Simulation summary

Task: estimate the r2SCAN result for Fe3Ge2As [P6/mmm, hexagonal].
Answer: atomic volume 14.7 Å³ per atom

Task: estimate the PBE result for V2Os [I4/mmm, tetragonal].
Answer: theoretical density 11.95 g/cm^3, energy above the lowest-energy combination of other phases -32 meV/atom, cohesion energy 6.74 eV atom⁻¹ and density of states at the Fermi energy 0.66 per eV per atom

Q: What does PBE give for LiIrB [Fddd, orthorhombic]?
A: The shear modulus is 54 GPa and the elastic modulus is 145 GPa.

Q: What does r²SCAN+U give for La4Fe3O12 [P2/m, monoclinic] (remark: the magnetic order is undecided)?
A: The maximum magnetic moment on an individual atom is 3.70 μ_B, the magnetization is 0.20 T, the absolute DOS spin polarization at EF is 100 % and the energy advantage of parallel spin alignment over the best alternative arrangement is 0.0 meV per magnetic atom.

Task: estimate the r2SCAN result for YAl [Pm-3m, cubic].
Answer: magnetic moment per atom 0.00 μB/atom

Q: What does r2SCAN give for Li4Nb2O5 [Pmm2, orthorhombic]?
A: The E_form is -2.33 eV atom⁻¹.

Q: What does r2SCAN give for Ba3Ir4Ge4 [I-43m, cubic]?
A: The atomic volume is 22.1 Å³ per atom.

Task: estimate the PBEsol result for CoNi11In6 [Cm].
Answer: atomic volume 13.9 Å³ per atom